Formula & Space group & Case & Functional & Remark & Result \\
\hline
Ca$_{4}$P$_{2}$O & #139 & - & LDA & - & c$_{33}$ 137.6 GPa; c$_{44}$ 42.50 GPa; ν (Hill average) 0.215; polycrystalline longitudinal elastic wave velocity v$_{l}$ 7.037 km s⁻¹; transverse wave speed c$_{T}$ in a polycrystalline solid 4.240 km s⁻¹; Debye temperature Θ$_{D}$ from the average sound velocity 508.2 K \\
TiSeN$_{2}$S & #119 & - & PET-OMat-S (machine-learned potential) & - & heat of formation 0.0 eV per atom \\
GaS (gallium sulfide) & #187 & biaxial ε$_{∥}$ = +3%, (0001) plane & r²SCAN+D3(BJ) & - & strain energy 16.86 meV/atom; average of the two in-plane principal stresses (tension taken as positive) 4.031 GPa \\
LaBiAl$_{2}$O$_{6}$ (lanthanum bismuth aluminum oxide) & #125 & - & PBE & - & ρ$_{calc}$ 7.437 g/cm3; mean nearest-neighbour distance 2.035 Å; cell parameter a 5.382 Å; unit-cell edge length c 7.675 Å \\
B2 LiMg & - & pressurized to 6 GPa & PET-OMAD-S (machine-learned potential) & - & V/N 17 Å^3/atom \\
NiReS$_{4}$ (nickel rhenium sulfide) & #10 & - & PBE & - & average DOS within approximately ±0.2 eV of the Fermi level 0.514 states/eV per atom \\
thortveitite-type In$_{2}$Si$_{2}$O$_{7}$ & - & uniaxial strain ∥ [100]: +1.2% & PBEsol & - & longest Si bond length in the first coordination shell 1.645 Å; average transverse strain -0.390 % \\
GeSb$_{2}$SeTe$_{3}$ & #160 & - & r²SCAN+rVV10 & doubtful: it includes the strain energy of another functional's geometry & heat of formation 0.0 eV per atom \\